Computed values

- Co4Ni4Pd in I4/mmm: r2SCAN ρ$_{calc}$ 9.54 g/cm³, formation energy with respect to competing phases 51 meV/atom, cohesive energy (E$_{coh}$) 4.57 eV/atom, density of states at the Fermi level 0.85 per eV per atom
- t-HfO$_2$: PBEsol, of the electrons alone, at long wavelengths refraction index 2.276, double refraction 0.112 [measured: HfO2 (phase not stated): refractive index = 1.95 (infrared)]
- GdYH$_2$O$_2$ in P$\bar{4}$m2, no. 115, temperature: 300: HSE06 (remark: without scattering by spins) BTE-calculated κ$_{latt}$ in the direction of easiest heat flow at 300 K (DFT-HSE06) 22.94 W/m·K, direction-averaged LTC in the isotopically pure limit at 300 K (phonon BTE at the HSE06 level) 22.20 W/m·K, a-axis lattice thermal conductivity at 300 K (BTE, HSE06) 22.94 W/m·K, bb component of the lattice thermal conductivity tensor at 300 K (BTE with HSE06 force constants) 22.94 W/m·K, lattice thermal conductivity along the c axis at 300 K (BTE, HSE06) 20.03 W/m·K
- Cu$_2$MgO$_4$ in I4$_1$/a, no. 88, gap: HSE06, wavelength: 365, period: 100, width: 30, height: 150: Meep, on r²SCAN+U with the gap of HSE06 polarization extinction ratio (PER) of the wire grid at 365 nm 33.5 dB, wire-grid polarizer transmittance at 365 nm 62 %
- Y$_3$AuO in Cmcm, no. 63: r2SCAN rigidity modulus 43 GPa, Young's modulus (Y) 111 GPa
- alpha-MgH$_2$ in P4$_2$/mnm, no. 136: r2SCAN electronic dielectric permittivity ε$_{el}$ (r2SCAN meta-GGA) 3.63
- AgSi$_2$As$_3$(310) slab in Cmc2$_1$, no. 36: r²SCAN+rVV10 surface energy γ 0.74 J/m2
- La$_6$O$_6$(O$_2$)$_5$ in C2/m, no. 12: r²SCAN+rVV10 (remark: the magnetic order is undecided) largest atomic magnetic moment 0.32 μ_B, saturation magnetization 0.07 T, energy of the lowest non-ferromagnetic order relative to the ferromagnetic state -2 meV per magnetic atom